r²SCAN gives substitutional N on an O site near the amorphous Al$_{2}$O$_{3}$/amorphous InGaZn$_{4}$O$_{7}$ interface (0.3 Å from interface 1 in a-Al$_{2}$O$_{3}$, coordinated by 1 Al, 1 Ga and 2 Zn) (remark: one site in one model; shallow levels aren't counted; includes a wider rearrangement of the stack; a charge that is stable in HSE06 wasn't tried in r2SCAN) an equilibrium charge state for E$_{F}$ = E$_{VBM}$ of a-InGaZn$_{4}$O$_{7}$ of 1 e and a thermodynamically stable charge state for E$_{F}$ at the a-InGaZn$_{4}$O$_{7}$ CBM of -1 e.